At the rev-vdW-DF2 level, atomic F adsorbed on Mo(110) precovered with 10.7 C per nm² (1.12 nm² cell) (remark: the surface itself rearranges; the layer rearranges into a lower form than its reference; may include a further rebuilding of the surface) shows a closest F(ads)–Mo(surf) contact of 1.89 Å.

According to vdW-DF2, clean beta-phase Mo2N(001) substrate after HfF4 adsorption (undissociated, 0.69 molecules/nm²) (remark: the surface is metastable, as it has a lower form) has a shortest bond length between an F atom of the adsorbate and an Mo atom of the surface of 2.25 Å.